DFT results

According to r2SCAN meta-GGA, a neutral Te monovacancy (site 2 of 3) in scandium telluride Sc5Te8 (C2/m) (supercell size: 26 atoms) has a density of states within about 0.4 eV of the Fermi level of 0.039 states/eV per atom.

According to HSE06 hybrid DFT, W3MoC2 (P2/m) has a density of states within about 0.4 eV of the Fermi level of 0.415 states/eV per atom.

According to GGA-PBEsol, a neutral W vacancy (next to 3 Mo and 5 W) in W4Mo3 (C2/m) (28-atom cell) has a density of states within about 0.4 eV of the Fermi level of 0.547 states/eV per atom.

At the rVV10 level, a neutral Pd-on-Te antisite defect (site 1 of 5) in zirconium palladium telluride Zr2Pd3Te10 (P-1) (supercell size: 30 atoms) shows a density of states within about 0.4 eV of the Fermi level of 0.463 states/eV per atom.